Computed values

Q: What does PBE+U give for Co2NbOsO7 (space group Cc)?
A: The E_form is -1.8 eV/atom.

Task: estimate the revPBE result for PbGe3O8 (space group Cmmm).
Answer: E_form -1.1 eV/atom

Q: What does SevenNet-l3i5 (machine-learned potential) give for Ta2MoN3 (space group P-6m2)?
A: The E_form is -0.8 eV/atom.

Q: What does LAK give for SnInTe2 (space group P4/mmm)?
A: The E_form is -0.2 eV/atom.

Task: estimate the optB88-vdW result for SnCdAg2O4 (space group P4mm) (remark: doubtful: it includes the strain energy of another functional's geometry).
Answer: E_form -0.6 eV/atom

Task: estimate the optB86b-vdW result for MgCd2SnO4 (space group Amm2) (remark: doubtful: it includes the strain energy of another functional's geometry).
Answer: E_form -1.5 eV/atom

Q: What does PBE give for ordered In0.875Al0.125P0.875As0.125 (space group Pm) (remark: doubtful: it includes the strain energy of another functional's geometry)?
A: The E_form is -0.3 eV/atom.

Q: What does r2SCAN give for ordered AlSb0.25As0.75 (space group P-43m)?
A: The E_form is -0.5 eV/atom.

Task: estimate the PBE result for TiSi4C4Sn (space group P3m1).
Answer: E_form 0.2 eV/atom

Task: estimate the LDA result for Cd2AsBr (space group R3m).
Answer: E_form -0.3 eV/atom

Task: estimate the PBEsol result for GeSiO4 (space group P-6m2).
Answer: E_form -2.2 eV/atom

Q: What does PBE+D3(BJ) give for ReMoSe4 (space group P-6m2)?
A: The E_form is -0.4 eV/atom.